Calculated properties

r²SCAN predicts that Zr<sub>3</sub>MoC<sub>2</sub>N<sub>2</sub> (010) (Cm, #8) (8.0-Å-thick slab) has a calculated E<sub>gap</sub> of 0.00 eV.